DFT results

According to HSEsol, a (010) slab of CrRh2 (thickness ≈ 14 Å, indexed as {10-10} in the underlying hexagonal cell) has an E_vac − EF of 5.00 eV.
According to r²SCAN, the (10-10) Mg2Ga surface [P-62m] (thickness t = 20.1 Å) has a specific surface energy of 0.81 J m⁻².
At the GGA-PBEsol level, the (001) surface of CsKO [C2/m] (13.5 Å film) shows a conduction band minimum below the vacuum level of 1.33 eV.
At the HSE level, substitutional silver on the platinum site (site 4 of 4) in Ti4Pt4Ge3Si [R3m] (substituted fraction x = 1/12) (remark: doubtful: the cells may be in different spin or electronic states, so their differences needn't come from the stated change) shows a calculated largest energy gap near the Fermi level of 1.180 eV, a total spin magnetic moment of the cell of 0.500 Bohr magnetons and a largest single-site spin moment (m_max) of 0.111 Bohr magnetons.
According to r²SCAN, substitutional scandium on the titanium site in TiGaF5 [C2/c] (substituted fraction x = 1/4) has a total spin magnetic moment of the cell of 0.999 Bohr magnetons and a largest single-site spin moment (m_max) of 0.464 Bohr magnetons.
According to HSE, TaRu3 [P63/mmc] has a DOS within ~0.4 eV of EF of 0.858 states/eV per atom.
According to optPBE-vdW, a neutral germanium-on-tin antisite in Sn2SiGe3 [I-4m2] (supercell size: 30 atoms, reference: pure elements) (remark: doubtful: it includes the strain energy of another functional's geometry) has a formation energy E_f of -0.27 eV.
At the GGA-PBEsol level, the (101) Hf2MoSi2 surface [P4/mbm] (thickness t = 11.4 Å) shows a specific surface energy of 2.69 J m⁻².
According to HSEsol, the (100) Mn2Hg5 surface [P4/mbm] (thickness t = 9.7 Å) has a net magnetization of 1.25 μB per atom.
According to PET-OMat-S (machine-learned potential), Ca5Mg4Al [P4/mmm] has a lowest Γ-point phonon frequency excluding acoustic modes (imaginary reported as negative) of 62.03 cm⁻¹.
According to BEEF-vdW, the (001) Ti5MnPt6 surface [Immm] (thickness t = 11.8 Å) has a calculated E_gap of 0.00 eV.
At the PBEsol+DMFT level, NiF5 [C2/c] shows a maximum long-time d-shell magnetic moment in the paramagnetic phase of 0.913 Bohr magnetons, a largest instantaneous d-electron local moment of 1.535 Bohr magnetons and a QP mass enhancement of 4.766.
At the r²SCAN level, the (11-20) RbGeVCl6 surface [P312] (thickness t = 9.8 Å) (remark: doubtful: the cell isn't fully relaxed) shows a conduction band minimum below the vacuum level of 5.41 eV.
According to WC, substitutional gold on the palladium site (8-fold site) in BaPd3Ga4 [P4/mmm] (Au doping level: 16.7%) has a DOS within ~0.4 eV of EF of 0.443 states/eV per atom.
According to GGA-PBEsol, a neutral vacancy on the sulfur sublattice in CsAuSe2S [C2/c] (supercell size: 30 atoms, reference: pure elements) has a formation energy E_f of 0.23 eV.
According to r²SCAN, InGaAl2NP3 [Cm] has an average In nearest-neighbor distance of 2.242 Å and an average Ga nearest-neighbor distance of 2.027 Å.
At the r²SCAN level, the (110) SnTe3 surface [P4/mmm] (thickness t = 15.7 Å) (remark: doubtful) shows a specific surface energy of 0.16 J m⁻².
At the GGA-PBEsol level, substitutional lead on the tin site in Zr6IrSn2 [P-62m] (substituted fraction x = 1/6) shows a DOS within ~0.4 eV of EF of 0.996 states/eV per atom.
At the HSE level, the (001) surface of orthorhombic CaZrO3 [Pnma] (5.6 Å film) shows a ⟨dNN⟩ of 2.058 Å, a slab thickness between the outermost nuclei of 4.615 Å and a minimum interatomic distance of 1.932 Å.
According to GGA-PBEsol, a neutral vacancy on the phosphorus sublattice (site 5 of 5) in InGa6P5As2 [R3m] (42 atoms per supercell) (remark: doubtful) has a total spin magnetic moment of the cell of 0.394 Bohr magnetons and a largest single-site spin moment (m_max) of 0.037 Bohr magnetons.
According to r²SCAN, the (10-10) surface of La3Sb2S [P-3m1] (11.5 Å film) has a specific surface energy of 1.31 J m⁻².
According to r2SCAN+rVV10, a neutral H interstitial in SnO2 [Pnma] (48-atom cell, O-rich) (remark: doubtful: it includes the strain energy of another functional's geometry) has a formation energy E_f of -0.19 eV.
At the r²SCAN level, substitutional nickel on the iron site (site 2 of 2) in Mn3Fe4 [R3] (substituted fraction x = 1/20) (remark: doubtful: the cells may be in different spin or electronic states, so their differences needn't come from the stated change) shows a DOS within ~0.4 eV of EF of 0.741 states/eV per atom, a DOS spin polarization near EF of -39.35 %, a total spin magnetic moment of the cell of 82.65 Bohr magnetons and a largest single-site spin moment (m_max) of 3.731 Bohr magnetons.
According to DFT-LDA, substitutional aluminum on the silicon site in HfWSi [Pnma] (substituted fraction x = 1/8) has a DOS within ~0.4 eV of EF of 0.368 states/eV per atom.
At the HISS level, the (010) Cd3SSe2 surface [Cc] (thickness t = 6.4 Å) shows a conduction band minimum below the vacuum level of 3.73 eV.
According to SevenNet-l3i5 (machine-learned potential), the (001) TiIrGe surface [Pnma] (thickness t = 14.7 Å) has a specific surface energy of 1.49 J m⁻².
According to r²SCAN, Ti6ZnGa [Pm-3] has a DOS within ~0.4 eV of EF of 1.070 states/eV per atom.
At the HSE06+D3(BJ) level, a two-dimensional crystal of V2CAs2 [R-3m] (number of layers: 2) shows an E_vac − EF of 5.13 eV.
At the DFT-LDA level, the (100) surface of In2Ga2S5Se [C2] (13.9 Å film) (remark: doubtful: the cells may differ in a second way, such as a distortion that only some of them made, so their differences needn't come from the stated change) shows a valence band maximum below the vacuum level of 6.08 eV.
At the DFT-LDA level, substitutional selenium on the antimony site (site 1 of 3) in Ga4AlSb5 [I-4m2] (substituted fraction x = 1/15) shows a calculated highest occupied to lowest unoccupied eigenvalue gap of 0.000 eV.
According to r2SCAN+rVV10, the (10-11) Ti2In2N surface [R-3m] (thickness t = 8.1 Å) has a DOS within ~0.2 eV of EF of 0.589 states/eV per atom.
At the GGA-PBEsol level, CsK2CdF5 [Immm] shows a mean atomic volume of 19.4 A^3/atom.